| Compound | Case | Theory | Remark | Result |
|---|---|---|---|---|
| amorphous Al₂O₃ film surface with an areal OH density of 7.2/nm² | reaction WF6 → WF5* + F* at a full inhibitor layer of bis(dimethylamino)dimethylsilane (bound by SiMe2(NMe2)2 + H* → SiC4H12N* + C2H7N; 1.8 per nm²), at a gas pressure of 10 Pa, in a 1.11 nm² simulation cell | transition-state theory on r²SCAN+rVV10 | not checked against measurements; a product has no bond to the surface, and might desorb; a surface atom is drawn up, over an unknown barrier; from a constrained structure, not a true saddle; one patch of a glass that a learned potential made; other bonds change too; the slab has a lower form; the top may be a constrained point on the way into the layer; with estimated vibrations | log10 of the rate constant of the reverse reaction in s⁻¹ at 400 °C -3.1 |
| bare W(110) | reaction CH3S* → CH3* + S* at a full inhibitor layer of methanethiol (bound by MeSH → CH3S* + ½ H2; 8.1 per nm²), 1.48 nm² cell | transition-state theory on r²SCAN+rVV10 | this method missed its lab check on layers' densities and losses; a higher saddle may lie on the way; other bonds change too; the products may lie far above their lowest places; with estimated vibrations | log10 of the rate constant of the reverse reaction in s⁻¹ at 250 °C 6.5 |
| amorphous HfO₂ film surface with an areal OH density of 6.7/nm² | reaction HfCl4 → HfCl3* + Cl* at a full inhibitor layer of benzotriazole (bound by benzotriazole + OH* → C6H4N3* + H2O; 4.2 per nm²), less one molecule per cell,, at a gas pressure of 10 Pa, in a 1.19 nm² simulation cell | transition-state theory on HSE06-D3(BJ)//r²SCAN+rVV10 | not checked against measurements; from a constrained structure, not a true saddle; one patch of a glass that a learned potential made; other bonds change too; the top may be a constrained point on the way into the layer; with estimated vibrations | log10 of the rate constant of the reverse reaction in s⁻¹ at 250 °C 2.4 |
| TiN(111) fully covered by NH groups sitting where the next N atoms would be | reaction Ru(dmbd)(CO)3 → Ru(dmbd)(CO)2* + CO (Ru(dmbd)(CO)3 = tricarbonyl(2,3-dimethylbutadiene)ruthenium), at a gas pressure of 10 Pa, in a 0.93 nm² simulation cell | transition-state theory on optB88-vdW//r²SCAN+rVV10 | r2SCAN+rVV10 missed its lab check on sticking probabilities; a product has no bond to the surface, and might desorb; the saddle may be that of another motion | log10 of the rate constant of the reverse reaction in s⁻¹ at 250 °C 9.8 |
| amorphous SiO₂ film surface with an areal OH density of 4.1/nm² | reaction O-H* + HfCp(NMe2)3 → O-Hf(C5H5)(NMe2)2* + HNMe2 (HfCp(NMe2)3 = (cyclopentadienyl)tris(dimethylamido)hafnium) at a full inhibitor layer of benzotriazole (bound by benzotriazole + OH* → C6H4N3* + H2O; 2.1 per nm²), at a gas pressure of 10 Pa, in a 1.45 nm² simulation cell | transition-state theory on ωB97M-V//r²SCAN+rVV10 | not checked against measurements; from a constrained structure, not a true saddle; one patch of a glass that a learned potential made; the slab has a lower form; the top may be a constrained point on the way into the layer; with estimated vibrations | log10 of the rate constant of the reverse reaction in s⁻¹ at 250 °C 2.7 |
| bare Mo(110) surface | reaction C11H19O2* + H2 → Hthd + H* at a full inhibitor layer of 2,2,6,6-tetramethyl-3,5-heptanedione (enol) (bound by Hthd → C11H19O2* + ½ H2; 1.3 per nm²), at a gas pressure of 10 Pa, in a 1.54 nm² simulation cell | transition-state theory on rev-vdW-DF2//r²SCAN+rVV10 | r2SCAN+rVV10 missed its lab check on layers' densities and losses; a higher saddle may lie on the way | log10 of the rate constant of the reverse reaction in s⁻¹ at 250 °C 9.9; log10 of the reaction probability per impingement at T = 250 °C -23.2 |
| bare Ru(0001) | reaction Ru(acac)3 → C15H20O6Ru* + H* (by C-H scission; Ru(acac)3 = tris(acetylacetonato)ruthenium) at a full inhibitor layer of acetic acid (bound by AcOH → C2H3O2* + ½ H2; 7.6 per nm²), 1.57 nm² cell, gas at 10 Pa | transition-state theory on optB88-vdW//r²SCAN+rVV10 | not checked against measurements; a higher saddle may lie on the way; a product has no bond to the surface, and might desorb; the inhibitors move aside, over an unknown barrier; with estimated vibrations | log10 of the rate constant of the reverse reaction in s⁻¹ at 250 °C 0.0 |
| bare Cu(111) surface | reaction HfCl4 → HfCl3* + Cl* at a full inhibitor layer of acetic acid (bound by AcOH → C2H3O2* + ½ H2; 6.7 per nm²), at a gas pressure of 10 Pa, in a 1.48 nm² simulation cell | transition-state theory on r²SCAN+rVV10 | not checked against measurements; from a constrained structure, not a true saddle; the inhibitors move aside, over an unknown barrier; the top may be a constrained point on the way into the layer; with estimated vibrations | log10 of the rate constant of the reverse reaction in s⁻¹ at 250 °C -2.6 |